Simulation summary

At the r2SCAN+U level, Na2NiSi4O10 [P-1] shows an electric field gradient Vzz at Ni of 8.58 ×10²¹ V/m², a quadrupole asymmetry parameter for nickel of 0.16, a Ni quadrupolar coupling magnitude of 33.6 MHz and a frequency of the uppermost Ni NQR line of 16.9 MHz. According to r2SCAN+rVV10, PdGe3Te4 [Imm2] has an electric field gradient Vzz at Pd of -0.98 ×10²¹ V/m², a quadrupole asymmetry parameter for palladium of 0.48, a Pd quadrupolar coupling magnitude of 15.7 MHz and a frequency of the uppermost Pd NQR line of 4.51 MHz. According to r²SCAN, YSc2Pd4Ga [R-3m] has an electric field gradient Vzz at Y of -1.28 ×10²¹ V/m², a quadrupole asymmetry parameter for yttrium of 0.00, an electric field gradient Vzz at Sc of 3.70 ×10²¹ V/m², a quadrupole asymmetry parameter for scandium of 0.00, a Sc quadrupolar coupling magnitude of 19.7 MHz and a frequency of the uppermost Sc NQR line of 4.21 MHz. At the r²SCAN level, GdCo2SiC [Cmcm] shows an electric field gradient Vzz at Gd of -7.13 ×10²¹ V/m², a quadrupole asymmetry parameter for gadolinium of 0.57, a Gd quadrupolar coupling magnitude of 219 MHz, a frequency of the uppermost Gd NQR line of 115 MHz, an electric field gradient Vzz at Co of 4.29 ×10²¹ V/m² and a quadrupole asymmetry parameter for cobalt of 0.23. According to r²SCAN, PtInGe [C2/m] has an electric field gradient Vzz at In of 13.4 ×10²¹ V/m², a quadrupole asymmetry parameter for indium of 0.98, an In quadrupolar coupling magnitude of 251 MHz, a frequency of the uppermost In NQR line of 38.3 MHz, an electric field gradient Vzz at Ge of -5.17 ×10²¹ V/m² and a quadrupole asymmetry parameter for germanium of 0.13. At the r²SCAN level, CeNi5B2 [Immm] shows an electric field gradient Vzz at B of 0.47 ×10²¹ V/m², a quadrupole asymmetry parameter for boron of 0.35, a B quadrupolar coupling magnitude of 0.463 MHz and a frequency of the uppermost B NQR line of 0.236 MHz. At the r2SCAN+rVV10 level, Ba2ICl3 [P-4m2] shows an electric field gradient Vzz at Ba of -1.89 ×10²¹ V/m², a quadrupole asymmetry parameter for barium of 0.89, a Ba quadrupolar coupling magnitude of 10.8 MHz, a frequency of the uppermost Ba NQR line of 6.05 MHz, an electric field gradient Vzz at I of 3.29 ×10²¹ V/m² and a quadrupole asymmetry parameter for iodine of 0.00. At the r²SCAN level, K2FeC4O4 [Fddd] shows an electric field gradient Vzz at K of 1.18 ×10²¹ V/m², a quadrupole asymmetry parameter for potassium of 0.41, a K quadrupolar coupling magnitude of 1.71 MHz, a frequency of the uppermost K NQR line of 0.882 MHz, an electric field gradient Vzz at Fe of 1.31 ×10²¹ V/m² and a quadrupole asymmetry parameter for iron of 0.19. At the r²SCAN level, TlNi2S2 [I4/mmm] shows an electric field gradient Vzz at S of -2.34 ×10²¹ V/m², a quadrupole asymmetry parameter for sulfur of 0.00, a S quadrupolar coupling magnitude of 3.93 MHz and a frequency of the uppermost S NQR line of 1.96 MHz. At the r²SCAN level, BaFeRhAs2 [I-4m2] shows an electric field gradient Vzz at Ba of -6.88 ×10²¹ V/m², a quadrupole asymmetry parameter for barium of 0.01, a Ba quadrupolar coupling magnitude of 39.3 MHz, a frequency of the uppermost Ba NQR line of 19.6 MHz, an electric field gradient Vzz at Fe of 1.60 ×10²¹ V/m² and a quadrupole asymmetry parameter for iron of 0.82. According to r2SCAN+rVV10, C2H6O2S [Cmcm] has an electric field gradient Vzz at C of 2.16 ×10²¹ V/m², a quadrupole asymmetry parameter for carbon of 0.11, an electric field gradient Vzz at O of 12.4 ×10²¹ V/m², a quadrupole asymmetry parameter for oxygen of 0.09, an O quadrupolar coupling magnitude of 7.70 MHz and a frequency of the uppermost O NQR line of 2.31 MHz. According to r2SCAN+rVV10, Cs2SrEuSb2 [P-4m2] has an electric field gradient Vzz at Sb of 4.08 ×10²¹ V/m², a quadrupole asymmetry parameter for antimony of 0.15, a Sb quadrupolar coupling magnitude of 53.6 MHz and a frequency of the uppermost Sb NQR line of 16.0 MHz.